- freestanding (010)-oriented film of θ-phase Al2O3 (C2/m, 5 cation layers thick), indexed on a 11.8 × 2.9 × 5.6 Å cell, bare: PBEsol on r2SCAN+rVV10 geometries (remark: not checked against measurements) energy of the crystal that it was cut from relative to the bulk α (corundum, R-3c) phase 94.7 meV per cation
- Ce-doped Pca21 HfO2, 6.25% of cation sites, with (010)-layered dopants occupying adjacent cation planes in sequence, stress-free, Hf30Ce2O64 cell, single domain, axis 1 the long one and 3 along the polarization as counted from fluorite: DFT-PBEsol (remark: not checked against measurements) elastic constant C44 88 GPa, elastic constant C55 88 GPa, elastic constant C66 126 GPa
- (111)-twinned MnP-type NiSi with Si replaced by Cl at the twin boundary, 2.63 solute atoms per nm²: r2SCAN + Landauer transport (remark: this method missed its lab check on pure metals' clean boundaries; may not be converged) specific resistance added to the clean boundary's 0.63 fΩ m², specific resistance 2.18 fΩ m², mean electron reflection probability 57.2 %, Landauer conductance per area 0.2620 ×10¹⁵ S/m²
- substitutional Ta at the Si site 4.2 Å below the Ru/Si-terminated CsCl-type RuSi(110) surface: RPBE on rescaled rev-vdW-DF2 geometries (remark: the same calculation in rev-vdW-DF2 missed its lab check on pure metals) substitution energy (Ta taken from solid Ta, Si returned to solid Si) 0.45 eV
- gas-phase dissociative electron attachment e⁻ + ZrCp(OH)2 → Zr(OH)2 + Cp⁻: r2SCAN-D4//ωB97X-D3(BJ) (remark: not checked against measurements; a ground state's spin is unsure) thermochemical threshold energy at 0 K 2.73 eV
- aqueous [MoO3(C2H4NO2)(H2O)]⁻, distorted octahedral, singlet, ligand bound by 1 amine N and 1 carboxyl O; ligand, in any protonation state: glycinate: ωB97M-V/SMD//B3LYP-D4 with no outer waters Wiberg bond order from Mo to the ligand's carboxyl O 0.32, Wiberg bond order from Mo to the ligand's amine N 0.26, lowest Wiberg bond order from Mo to oxo 1.48, highest Wiberg bond order from Mo to oxo 1.55, Wiberg bond order from Mo to water 0.14
- the gas-phase protolysis Ga(C2H5)3 + CH3OH → Ga(C2H5)2(CH3O) + C2H6: transition-state theory with Eckart tunneling on ωB97M-V//ωB97X-D3(BJ) (remark: this method missed its lab check on rates) log10 of the reaction probability per collision (100 °C, high-pressure limit) -9.6, log10 of the reaction probability per collision (200 °C, high-pressure limit) -8.8, log10 of the reaction probability per collision (300 °C, high-pressure limit) -8.2, log10 of the reaction probability per collision (400 °C, high-pressure limit) -7.7
- aqueous cleavage of the Hf-O bond of Hf(OH)3-OY(OH)2(H2O) (a cluster model of doped or mixed HfO2) by water, 3 further explicit waters, in pure water, hydrolysis: ωB97M-V/C-PCM//B3LYP-D4 (remark: this method missed its lab check; the metal has fewer neighbors than in many solids, so may react far more easily than its film; the metal may hold too few waters; ωB97M-V's barriers on metals are below measured ones; forms with a further bridge, which can be much lower, were left out) Gibbs energy barrier at 25 °C (largest rise from the reactants or any minimum reached first) 96.6 kJ/mol, log10 of the Eyring rate per bond in s⁻¹ (25 °C, in pure water) -4.1